First-principles data

Ta_5 on fully CH3-terminated Si(111) (one CH3 on each top Si atom), most stable configuration found, no reaction with the surface / rev-vdW-DF2 (remark: the same calculation in r2SCAN+rVV10 missed its lab check; includes a change of depth between the clusters; rests on an intact structure that is metastable against reacting with the surface) / splitting energy into 3-atom + 2-atom adsorbed clusters 7.47 eV